Computed values

alpha-quartz germanium dioxide (space group #152), yttrium-silicon pair (Y_{Ge}–Si_{Ge}), charge 0, spin 1/2, about C1 symmetry, nucleus: Ge with 4 O at 1.70 to 1.77 Å, 4.04 Å from the atom with the most spin
functional: PBEsol on HSE06 geometries
remark: a lower, rearranged state exists; the isotropic part lacks core polarization
⁷³Ge Fermi contact hyperfine interaction: 4.15 MHz
anisotropic ⁷³Ge hyperfine coupling constant b (A∥ = a + 2b): -0.13 MHz

diamond-cubic Ge (space group Fd-3m), Sb on Ge's site next to a vacancy of Ge, at the measured lattice, charge 0, spin 1/2, about Cs symmetry, nucleus: Ge with 4 Ge at 2.45 to 2.46 Å, 4.09 Å from the atom with the most spin, mean of 2 alike
functional: DD-PBE0 on HSE06 geometries
remark: the isotropic part lacks core polarization
⁷³Ge Fermi contact hyperfine interaction: -14.1 MHz
anisotropic ⁷³Ge hyperfine coupling constant b (A∥ = a + 2b): -1.91 MHz